Calculated properties

LiSrRhF6 in P312 by DFT-HSE06 (remark: doubtful) → hole eff. mass (directional harmonic avg.) 6.697 m_e
BaSr5SPo3Te2 in Cm by DFT-PBEsol → hole eff. mass (directional harmonic avg.) 0.321 m_e, arithmetic mean of the Voigt and Reuss shear moduli 20.90 GPa, Young's modulus (Voigt–Reuss–Hill average) 52.26 GPa, Poisson's ratio from the Hill-averaged bulk and shear moduli 0.250, longitudinal wave speed cL in a polycrystal 3.330 km s⁻¹
HfThBr8 in I-4m2 by DFT-r2SCAN → hole eff. mass (directional harmonic avg.) 0.828 m_e
Cd5SSe4 in I-4m2 by DFT-PBEsol → hole eff. mass (directional harmonic avg.) 0.157 m_e, arithmetic mean of the Voigt and Reuss shear moduli 15.82 GPa, Young's modulus (Voigt–Reuss–Hill average) 43.22 GPa, stiffness matrix element C11 80.58 GPa, stiffness matrix element C12 33.78 GPa
RbAu2PS4 in I222 by DFT-r2SCAN → hole eff. mass (directional harmonic avg.) 0.697 m_e
Au2Al2SeS3 in Pm by rVV10 → hole eff. mass (directional harmonic avg.) 0.331 m_e, arithmetic mean of the Voigt and Reuss shear moduli 15.76 GPa, Young's modulus (Voigt–Reuss–Hill average) 39.82 GPa, highest phonon frequency at q = 0 for the cell used in the calculation 471.9 cm-1, excess enthalpy over a mechanical mixture of Pccm AuAlS2 and Pccm AuAlSe2 1.288 meV per atom, Poisson's ratio from the Hill-averaged bulk and shear moduli 0.263
Mg2CdZnS4 in P3m1 by DFT-r2SCAN → hole eff. mass (directional harmonic avg.) 0.644 m_e
Sr3VBiO8 in R3m by DFT-r2SCAN (remark: doubtful) → hole eff. mass (directional harmonic avg.) 4.874 m_e
CdGa4P4Se in R3m by DFT-r2SCAN → hole eff. mass (directional harmonic avg.) 0.256 m_e
La8Se3S9 in Pm by DFT-r2SCAN → hole eff. mass (directional harmonic avg.) 0.577 m_e, highest phonon frequency at q = 0 for the cell used in the calculation 296.9 cm-1, excess enthalpy over a mechanical mixture of Pnma La2S3 and Pnma La2Se3 3.443 meV per atom
SnSi3S4Te4 in P1 by r2SCAN+D3(BJ) → hole eff. mass (directional harmonic avg.) 1.417 m_e, highest phonon frequency at q = 0 for the cell used in the calculation 561.3 cm-1, excess enthalpy over a mechanical mixture of P21/c SiSTe and P21/c SnSTe 1.826 meV per atom
W2Mo2Te5Se3 in Pm by DFT (LDA) → hole eff. mass (directional harmonic avg.) 1.493 m_e
AlInNb2O8 in P2 by OFR2 (remark: doubtful) → hole eff. mass (directional harmonic avg.) 1.778 m_e
AlIn3S4Se2 in Cm by DFT (LDA) (remark: doubtful) → hole eff. mass (directional harmonic avg.) 0.778 m_e
CdHg2S2Se in C2 by DFT-PBEsol → hole eff. mass (directional harmonic avg.) 0.680 m_e, arithmetic mean of the Voigt and Reuss shear moduli 14.93 GPa, Young's modulus (Voigt–Reuss–Hill average) 38.36 GPa, Poisson's ratio from the Hill-averaged bulk and shear moduli 0.284, longitudinal wave speed cL in a polycrystal 2.536 km s⁻¹
Li2Ga2Se3Te in C2 by DFT (LDA) → hole eff. mass (directional harmonic avg.) 0.395 m_e
SrCd2H6 in P-31m by DFT-PBEsol → hole eff. mass (directional harmonic avg.) 0.420 m_e, arithmetic mean of the Voigt and Reuss shear moduli 9.36 GPa, Young's modulus (Voigt–Reuss–Hill average) 25.98 GPa, stiffness matrix element C11 66.58 GPa, stiffness matrix element C12 39.86 GPa, stiffness matrix element C13 25.39 GPa
CsRbTe in P4/nmm by DFT-r2SCAN (remark: doubtful) → hole eff. mass (directional harmonic avg.) 2.778 m_e
Rb2NaRhI4Br2 in C2/m by DFT-r2SCAN (remark: doubtful) → hole eff. mass (directional harmonic avg.) 1.270 m_e
Li4CaBi2 in R-3m by DFT-PBEsol → hole eff. mass (directional harmonic avg.) 0.168 m_e, arithmetic mean of the Voigt and Reuss shear moduli 25.01 GPa, Young's modulus (Voigt–Reuss–Hill average) 58.70 GPa, stiffness matrix element C11 73.89 GPa, stiffness matrix element C12 11.83 GPa
LaInCu2O4 in P-3m1 by LDA+U (remark: doubtful) → hole eff. mass (directional harmonic avg.) 3.072 m_e
SrZn2P2 in P-3m1, at p = 12 GPa by DFT-r2SCAN → hole eff. mass (directional harmonic avg.) 0.232 m_e
zinc silicate in Pbam by vdW-DF2 → hole eff. mass (directional harmonic avg.) 1.256 m_e
LaAlF6 in Fm-3m by BEEF-vdW (remark: doubtful) → hole eff. mass (directional harmonic avg.) 5.705 m_e